A surface Ni atom (bonded to 4 Si, and to C of the adsorbate; 0.1 Å above the adsorbate-free surface's top heavy atom) beside reacted hexafluorobutadiene (split into C4F5 (on Ni and Si) and F (on Si)) on clean (010) face of orthorhombic NiSi (Pnma, shortest axis b) (surface coverage 0.89 nm⁻²) was studied in PBEsol ΔSCF on r2SCAN+rVV10 geometries (remark: its lab check passed, but had no case like this; the thin slab distorts; the surface is metastable, as it has a lower form; other products may be lower), where its Ni 2p3/2 binding energy shift relative to the substrate peak equals -0.46 eV.